Within SevenNet-l3i5 (machine-learned potential), CsRb3S2 in P-4m2, #115 is found to have a bulk modulus K of 14 GPa.

N2NbTa in P-62m, #189 was studied in GGA-PBEsol, where its bulk modulus K equals 351 GPa.

Within GGA-PBEsol, Mg2Ge2As3P in C2 is found to have a bulk modulus K of 60 GPa.

Within SevenNet-l3i5+D3(BJ) (machine-learned potential), LuNbS4 in C2/c is found to have a bulk modulus K of 75 GPa.